Computed values

Within PBE0-D3(BJ)//ωB97X-D3(BJ), the electron-induced ionization and fragmentation of an isolated H₂NCH₂CH₂NH₂ molecule into a rearranged NH₂CH₂CH₂⁺ ion and a neutral NH₂ fragment (2 outgoing electrons) (parent molecule: ethylenediamine) is found to have a thermochemical threshold at 0 K of 8.83 eV. the reaction Ru(chd)* → Ru* + chd* on Ru(0001) (chd: 1,3-cyclohexadiene) was studied in rev-vdW-DF2 (remark: this method missed its lab check), where its forward barrier Ea,fwd, referenced to the adsorbed reactant equals 0.52 eV. Within r²SCAN + dilute-defect thermodynamics, a Ni vacancy (V_Ni) in orthorhombic Ni2 Si1 (No. 62) (site of multiplicity 4 and symmetry .m., lowest such form found) (remark: this method missed its lab check on diffusion in compounds) is found to have an apparent defect formation energy at 300 °C, stoichiometric composition of 0.87 eV, an Arrhenius formation energy at 300 °C in Ni-rich material (0.2 at.% excess Ni) of 1.16 eV and an Arrhenius formation energy at 300 °C in Si-rich material (0.2 at.% excess Si) of 0.00 eV. Within rev-vdW-DF2//r²SCAN+rVV10, MoO2Cl2 adsorbed on OH- and H-passivated Si(100)-(2×1) with one of each on every dimer and the OH groups lined up on a single side of the row (1.18 nm² cell) (remark: not checked against measurements) is found to have an adsorption energy for molecular (undissociated) adsorption, negative if favorable of -0.83 eV.